Calculated properties

| crystal | space group | functional | magnetic moment [μB/atom] |
|---|---|---|---|
| Ra$_6$NpO$_8$ | Fm-3m | r2SCAN+U | 0.20 |